First-principles data

| crystal | case | method | remark | infrared intensity gained (per cell, as that of one line of the same height) [km/mol] |
|---|---|---|---|---|
| clean Si(111)-2×2 with adatoms | gain peak (mostly the Si-H stretch of SiH bonded to four Si) in the infrared difference spectrum (after less before, reacting groups only, field normal to the surface, 20 cm-1 line width) of the step Si2H6(g) → Si2H5* + H* (at an adatom and the nearest rest atom (bare Si and bare Si)), 1.5 nm² per periodic cell | r2SCAN+rVV10 | not checked against measurements; this method's intensities are noisy on Si and Ge, and weak ones by twofold or more; the product may have lower forms | 47 |